First-principles data

At the ωB97M-V/SMD//B3LYP-D4 level, the cleavage of the B–O bond by aqueous F⁻ in the B(OH)<sub>2</sub>-OB(OH)<sub>2</sub> cluster model of B<sub>2</sub>O<sub>3</sub> (extra explicit waters: 3, etchant: 1 M, mechanism: associative) (remark: this method missed its lab check) shows a Gibbs energy barrier at 25 °C (largest rise from the reactants or any minimum reached first) of 67.7 kJ/mol, a log10 of the Eyring rate per bond in s⁻¹ (25 °C, 1 mol/L of etchant) of 0.9 and a log10 of the second-order Eyring rate constant per bond in L mol⁻¹ s⁻¹ (25 °C, dilute limit) of 0.9. At the LC-ωPBE-D3(BJ)/SMD//B3LYP-D4 level, HF-induced splitting of Ge(SiH<sub>3</sub>)(OH)<sub>2</sub>-SiH<sub>3</sub> (SiGe model cluster) at its Ge–Si bond with H<sub>3</sub>O⁺ as co-reactant under aqueous conditions (reactants plus 3 explicit H2O, preformed etchant complex conc. 1 M, associative mechanism, alt. to lowest path found) (remark: this method missed its lab check; ωB97M-V's barriers for Ge and SiGe are far above those from measured etch rates) shows a Gibbs energy barrier at 25 °C (largest rise from the reactants or any minimum reached first) of 180.0 kJ/mol. According to r2SCAN-D4/SMD//B3LYP-D4, the aqueous cleavage of the Si-N bond of Si(OH)3-NH2 (a cluster model of silicon nitride) by OH⁻ (4 further explicit waters, etchant at 1 mol/L, an alternative to the lowest path found, associative path) (remark: this method missed its lab check; ωB97M-V's Si-N barriers are far below those from measured etch rates) has a Gibbs energy barrier at 25 °C (largest rise from the reactants or any minimum reached first) of 52.1 kJ/mol. At the PBE0-D3(BJ)/SMD//B3LYP-D4 level, the aqueous-phase reaction of the OH⁻ anion with the cyclic silicon nitride cluster SiF<sub>2</sub>NH(SiH<sub>2</sub>NH)<sub>2</sub> that breaks the Si–N bond of SiF<sub>2</sub>-NH (extra explicit waters: 3, etchant: 1 M, mechanism: associative) (remark: this method missed its lab check; ωB97M-V's Si-N barriers are far below those from measured etch rates) shows a Gibbs energy barrier at 25 °C (largest rise from the reactants or any minimum reached first) of 59.0 kJ/mol and a log10 of the Eyring rate per bond in s⁻¹ (25 °C, 1 mol/L of etchant) of 2.5. According to PBE0-D3(BJ)/SMD//B3LYP-D4, the aqueous cleavage of the Si-N bond of Si(SiH3)(NH2)2-NHSiH3 (a cluster model of silicon-rich nitride) by OH⁻ (3 further explicit waters, etchant at 1 mol/L, associative path) (remark: this method missed its lab check; ωB97M-V's Si-N barriers are far below those from measured etch rates) has a Gibbs energy barrier at 25 °C (largest rise from the reactants or any minimum reached first) of 53.2 kJ/mol and a log10 of the Eyring rate per bond in s⁻¹ (25 °C, 1 mol/L of etchant) of 3.5. At the DLPNO-CCSD(T)/CBS//B3LYP-D4 plus ωB97M-V/SMD solvation level, F⁻-assisted hydrolysis of the Si–N bond in the silicon nitride cluster model SiF<sub>3</sub>-NHSiH<sub>3</sub> in aqueous solution (3 additional explicit water molecules, 1 M etchant, associative pathway, not the lowest path found) (remark: this method missed its lab check; ωB97M-V's Si-N barriers are far below those from measured etch rates) shows a Gibbs energy barrier at 25 °C (largest rise from the reactants or any minimum reached first) of 30.9 kJ/mol. According to DLPNO-CCSD(T)/CBS//B3LYP-D4 plus ωB97M-V/SMD solvation, water attack on cluster-modeled SiGe (SiH<sub>2</sub>(OH)-GeH<sub>3</sub>) with Si-Ge bond rupture in aqueous solution (associative pathway in pure water, 3 extra explicit H2O) (remark: this method missed its lab check; ωB97M-V's barriers for Ge and SiGe are far above those from measured etch rates) has a Gibbs energy barrier at 25 °C (largest rise from the reactants or any minimum reached first) of 100.9 kJ/mol and a log10 of the Eyring rate per bond in s⁻¹ (25 °C, in pure water) of -4.9. At the LC-ωPBE-D3(BJ)/SMD//B3LYP-D4 level, the NH<sub>3</sub>-promoted aqueous-phase hydrolysis of the Si-O linkage in the SiF<sub>3</sub>-OSi(OH)<sub>3</sub> cluster representing SiO<sub>2</sub> (extra explicit waters: 3, etchant: 1 M, mechanism: associative) (remark: this method missed its lab check) shows a Gibbs energy barrier at 25 °C (largest rise from the reactants or any minimum reached first) of 60.5 kJ/mol and a log10 of the Eyring rate per bond in s⁻¹ (25 °C, 1 mol/L of etchant) of 2.2. At the ωB97M-V/SMD//B3LYP-D4 level, the aqueous cleavage of the Zr-O bond of Zr(OH)3-OZr(OH)3 (a cluster model of ZrO2) by HF2⁻ (3 further explicit waters, etchant at 1 mol/L, a path on which the metal first binds the new group) (remark: this method missed its lab check; the metal has fewer neighbors than in many solids, so may react far more easily than its film; the metal may hold too few waters; ωB97M-V's barriers on metals are below measured ones; forms with a further bridge, which can be much lower, were left out) shows a Gibbs energy barrier at 25 °C (largest rise from the reactants or any minimum reached first) of 51.5 kJ/mol and a log10 of the Eyring rate per bond in s⁻¹ (25 °C, 1 mol/L of etchant) of 3.8. At the r2SCAN-D4/SMD//B3LYP-D4 level, the rupture of the silicon–silicon bond in a Si(SiH<sub>3</sub>)F<sub>2</sub>-SiH<sub>3</sub> cluster representing silicon by HF together with H<sub>3</sub>O⁺ in aqueous medium (associative reaction path, 1 M etchant as a preformed complex, 3 added explicit waters) (remark: this method missed its lab check) shows a Gibbs energy barrier at 25 °C (largest rise from the reactants or any minimum reached first) of 107.7 kJ/mol and a log10 of the Eyring rate per bond in s⁻¹ (25 °C, 1 mol/L of preassociated etchant) of -6.1. According to r2SCAN-D4/SMD//B3LYP-D4, aqueous Si–N cleavage in a silicon nitride cluster model (ring Si(NH<sub>2</sub>)<sub>2</sub>NH(SiH<sub>2</sub>NH)<sub>2</sub>, site Si(NH<sub>2</sub>)<sub>2</sub>-NH, etchant HF) (extra explicit waters: 3, etchant: 1 M, mechanism: associative) (remark: this method missed its lab check; probably overstates the barrier, as another protonated group would leave first; ωB97M-V's Si-N barriers are far below those from measured etch rates) has a Gibbs energy barrier at 25 °C (largest rise from the reactants or any minimum reached first) of 37.6 kJ/mol and a log10 of the Eyring rate per bond in s⁻¹ (25 °C, 1 mol/L of etchant) of 6.2. According to LC-ωPBE-D3(BJ)/SMD//B3LYP-D4, the aqueous cleavage of the Ge-Si bond of Ge(SiH3)2(OH)-SiH3 (a cluster model of SiGe) by OH⁻ (3 further explicit waters, etchant at 1 mol/L, an alternative to the lowest path found, associative path) (remark: this method missed its lab check; rough, as a constrained structure stands in for a saddle; ωB97M-V's barriers for Ge and SiGe are far above those from measured etch rates) has a Gibbs energy barrier at 25 °C (largest rise from the reactants or any minimum reached first) of 103.6 kJ/mol. At the LC-ωPBE-D3(BJ)/SMD//B3LYP-D4 level, the aqueous cleavage of the Si-N bond of Si(NH2)3-N(SiH3)2 (a cluster model of silicon nitride) by water (helped by H2PO4⁻) (3 further explicit waters, etchant at 1 mol/L, associative path) (remark: this method missed its lab check; probably overstates the barrier, as another protonated group would leave first; a lower path may exist; ωB97M-V's Si-N barriers are far below those from measured etch rates) shows a Gibbs energy barrier at 25 °C (largest rise from the reactants or any minimum reached first, even off the path) of 132.4 kJ/mol and a log10 of the Eyring rate per bond in s⁻¹ (25 °C, 1 mol/L of etchant) of -10.4. At the ωB97M-V/SMD//B3LYP-D4 level, the aqueous-phase oxidation of SiH(OH)<sub>2</sub>-SiH<sub>3</sub> (a model cluster for silicon) by HO<sub>2</sub>⁻ at the Si-Si bond (3 extra explicit H2O, [etchant] = 1 M, multistep oxidation pathway) (remark: this method missed its lab check) shows a Gibbs energy barrier at 25 °C (largest rise from the reactants or any minimum reached first) of 28.4 kJ/mol and a log10 of the Eyring rate per bond in s⁻¹ (25 °C, 1 mol/L of etchant) of 7.8. According to ωB97M-V/C-PCM//B3LYP-D4, the aqueous cleavage of the Si-O bond of SiH(OH)2-OSiH3 (a cluster model of hydrogen silsesquioxane) by acid hydrolysis with H3O⁺ (3 further explicit waters, etchant at 1 mol/L, associative path) (remark: this method missed its lab check; probably too high, as the hydronium must stay beside the bond) has a Gibbs energy barrier at 25 °C (largest rise from the reactants or any minimum reached first) of 82.6 kJ/mol and a log10 of the Eyring rate per bond in s⁻¹ (25 °C, 1 mol/L of etchant) of -1.7. According to LC-ωPBE-D3(BJ)/SMD//B3LYP-D4, the aqueous cleavage of the Si-H bond of Si(OSiH3)3-H (a cluster model of silicon's native oxide) by HF with H3O⁺ (3 further explicit waters, etchant at 1 mol/L, its parts already together, associative path) (remark: this method missed its lab check) has a Gibbs energy barrier at 25 °C (largest rise from the reactants or any minimum reached first) of 102.6 kJ/mol and a log10 of the Eyring rate per bond in s⁻¹ (25 °C, 1 mol/L of preassociated etchant) of -5.2. At the LC-ωPBE-D3(BJ)/SMD//B3LYP-D4 level, the aqueous-phase reaction of HF with SiH<sub>2</sub>(OH)–OSiH<sub>3</sub> (hydrogen silsesquioxane cluster model) that breaks the Si–O bond (extra explicit waters: 3, etchant: 1 M, mechanism: associative) (remark: this method missed its lab check) shows a Gibbs energy barrier at 25 °C (largest rise from the reactants or any minimum reached first) of 46.2 kJ/mol and a log10 of the Eyring rate per bond in s⁻¹ (25 °C, 1 mol/L of etchant) of 4.7. According to DLPNO-CCSD(T)/CBS//B3LYP-D4 plus ωB97M-V/SMD solvation, the aqueous cleavage of the Si-N bond of Si(OH)3-NHCH3 (a cluster model of SiCN) by water (3 further explicit waters, in pure water, an alternative to the lowest path found, associative path) (remark: this method missed its lab check; ωB97M-V's Si-N barriers are far below those from measured etch rates) has a Gibbs energy barrier at 25 °C (largest rise from the reactants or any minimum reached first) of 61.6 kJ/mol. According to ωB97M-V/SMD//B3LYP-D4, the aqueous-phase reaction in which H<sub>2</sub>O<sub>2</sub> oxidizes the Si-H bond of a Si(GeH<sub>3</sub>)<sub>2</sub>(SiH<sub>3</sub>)-H cluster used to model SiGe (3 extra explicit H2O, [etchant] = 1 M, multistep oxidation pathway) (remark: this method missed its lab check) has a Gibbs energy barrier at 25 °C (largest rise from the reactants or any minimum reached first) of 144.3 kJ/mol, a log10 of the Eyring rate per bond in s⁻¹ (25 °C, 1 mol/L of etchant) of -12.5 and a log10 of the second-order Eyring rate constant per bond in L mol⁻¹ s⁻¹ (25 °C, dilute limit) of -12.5. At the r2SCAN-D4/SMD//B3LYP-D4 level, the aqueous cleavage of the Si-N bond of SiF2-NH in the ring SiF2NH(SiH2NH)2 (a cluster model of silicon nitride) by HF with H3O⁺ (associative reaction path, 1 M etchant as a preformed complex, 3 added explicit waters) (remark: this method missed its lab check; rough, as its top isn't a saddle; ωB97M-V's Si-N barriers are far below those from measured etch rates) shows a Gibbs energy barrier at 25 °C (largest rise from the reactants or any minimum reached first) of 31.5 kJ/mol and a log10 of the Eyring rate per bond in s⁻¹ (25 °C, 1 mol/L of preassociated etchant) of 7.3. According to ωB97M-V/SMD//B3LYP-D4, the reaction GeF<sub>3</sub>-GeH<sub>3</sub> + H2O (Ge-Ge cleavage, aqueous, Ge cluster model) (3 additional explicit water molecules, pure water, associative pathway, not the lowest one found) (remark: this method missed its lab check; ωB97M-V's barriers for Ge and SiGe are far above those from measured etch rates) has a Gibbs energy barrier at 25 °C (largest rise from the reactants or any minimum reached first) of 196.8 kJ/mol. At the PBE0-D3(BJ)/SMD//B3LYP-D4 level, the aqueous cleavage of the Si-O bond of Si(OH)2F-OSi(OH)3 (a cluster model of SiO2) by HF2⁻ (3 further explicit waters, etchant at 1 mol/L, associative path) (remark: this method missed its lab check) shows a Gibbs energy barrier at 25 °C (largest rise from the reactants or any minimum reached first) of 49.2 kJ/mol and a log10 of the Eyring rate per bond in s⁻¹ (25 °C, 1 mol/L of etchant) of 4.2. At the r2SCAN-D4/SMD//B3LYP-D4 level, HF-mediated hydrolytic cleavage of the Si–Cl bond of SiCl<sub>3</sub>-Cl in water (3 additional explicit water molecules, 1 M etchant, associative pathway, not the lowest path found) (remark: this method missed its lab check) shows a Gibbs energy barrier at 25 °C (largest rise from the reactants or any minimum reached first) of 62.3 kJ/mol. At the ωB97M-V/SMD//B3LYP-D4 level, Si(OH)<sub>3</sub>–OSiH<sub>3</sub> + H<sub>3</sub>O⁺(aq) (Si–O acid hydrolysis, SiO<sub>2</sub> cluster model) (extra explicit waters: 2, etchant: 1 M, mechanism: associative) (remark: this method missed its lab check; probably too high, as the hydronium must stay beside the bond) shows a Gibbs energy barrier at 25 °C (largest rise from the reactants or any minimum reached first) of 79.6 kJ/mol, a log10 of the Eyring rate per bond in s⁻¹ (25 °C, 1 mol/L of etchant) of -1.1 and a log10 of the second-order Eyring rate constant per bond in L mol⁻¹ s⁻¹ (25 °C, dilute limit) of -1.1. At the ωB97M-V/C-PCM//B3LYP-D4 level, the Ge–Si bond oxidation reaction between GeH<sub>2</sub>(SiH<sub>3</sub>)-SiH<sub>3</sub> (cluster representation of SiGe) and the aqueous H<sub>2</sub>O<sub>2</sub>/HCl system (microsolvated by 3 additional waters, 1 M etchant with its components preassociated, oxidation in a single step) (remark: this method missed its lab check; ωB97M-V's barriers for Ge and SiGe are far above those from measured etch rates) shows a Gibbs energy barrier at 25 °C (largest rise from the reactants or any minimum reached first) of 144.2 kJ/mol and a log10 of the Eyring rate per bond in s⁻¹ (25 °C, 1 mol/L of preassociated etchant) of -12.5. At the ωB97M-V/SMD//B3LYP-D4 level, the aqueous oxidation of the Si-Si bond of SiF-Si at a corner of a ten-atom cage cut from silicon and capped with H, as on a (111) face (a cluster model of silicon) by HO2⁻ (3 extra explicit H2O, [etchant] = 1 M, multistep oxidation pathway) (remark: this method missed its lab check) shows a Gibbs energy barrier at 25 °C (largest rise from the reactants or any minimum reached first, even off the path) of 63.5 kJ/mol, a log10 of the Eyring rate per bond in s⁻¹ (25 °C, 1 mol/L of etchant) of 1.7 and a log10 of the second-order Eyring rate constant per bond in L mol⁻¹ s⁻¹ (25 °C, dilute limit) of 4.4. At the LC-ωPBE-D3(BJ)/SMD//B3LYP-D4 level, the aqueous cleavage of the B-N bond of B(OH)2-NHBH2 (a cluster model of boron nitride) by OH⁻ (extra explicit waters: 3, etchant: 1 M, mechanism: associative) (remark: this method missed its lab check) shows a Gibbs energy barrier at 25 °C (largest rise from the reactants or any minimum reached first) of 77.6 kJ/mol and a log10 of the Eyring rate per bond in s⁻¹ (25 °C, 1 mol/L of etchant) of -0.8. According to ωB97M-V/C-PCM//B3LYP-D4, the aqueous oxidation of the Si-H bond of SiHF2-H by peracetic acid (3 further explicit waters, etchant at 1 mol/L, multistep oxidation) (remark: this method missed its lab check) has a Gibbs energy barrier at 25 °C (largest rise from the reactants or any minimum reached first) of 88.8 kJ/mol and a log10 of the Eyring rate per bond in s⁻¹ (25 °C, 1 mol/L of etchant) of -2.8. At the PBE0-D3(BJ)/SMD//B3LYP-D4 level, the aqueous cleavage of the Si-O bond of Si(OSi(OH)3)(OH)2-OSi(OH)3 (a cluster model of SiO2) by H3PO4 (extra explicit waters: 3, etchant: 1 M, mechanism: associative) (remark: this method missed its lab check) shows a Gibbs energy barrier at 25 °C (largest rise from the reactants or any minimum reached first) of 60.7 kJ/mol and a log10 of the Eyring rate per bond in s⁻¹ (25 °C, 1 mol/L of etchant) of 2.2. At the r2SCAN-D4/SMD//B3LYP-D4 level, the aqueous cleavage of the Si-N bond of Si(NH2)2-NH in the ring Si(NH2)2NH(SiH2NH) (a cluster model of silicon nitride) by HF2⁻ (3 further explicit waters, etchant at 1 mol/L, an alternative to the lowest path found, associative path) (remark: this method missed its lab check; ωB97M-V's Si-N barriers are far below those from measured etch rates) shows a Gibbs energy barrier at 25 °C (largest rise from the reactants or any minimum reached first) of 32.1 kJ/mol. According to r2SCAN-D4/SMD//B3LYP-D4, the aqueous cleavage of the Si-Ge bond of SiH2(GeH3)-GeH3 (a cluster model of SiGe) by water (helped by NH3) (3 further explicit waters, etchant at 1 mol/L, direct path with no adduct) (remark: this method missed its lab check; ωB97M-V's barriers for Ge and SiGe are far above those from measured etch rates) has a Gibbs energy barrier at 25 °C (largest rise from the reactants or any minimum reached first) of 71.6 kJ/mol and a log10 of the Eyring rate per bond in s⁻¹ (25 °C, 1 mol/L of etchant) of 0.3. According to ωB97M-V/SMD//B3LYP-D4, Ga–P bond cleavage in Ga(OH)<sub>2</sub>(H<sub>2</sub>O)-PH<sub>2</sub> (a cluster model of GaP) by OH⁻ in aqueous solution (6 further explicit waters, etchant at 1 mol/L, an alternative to the lowest path found, hydrolysis) (remark: this method missed its lab check; the metal has fewer neighbors than in many solids, so may react far more easily than its film; the metal may hold too few waters; ωB97M-V's barriers on metals are below measured ones) has a Gibbs energy barrier at 25 °C (largest rise from the reactants or any minimum reached first) of 101.6 kJ/mol.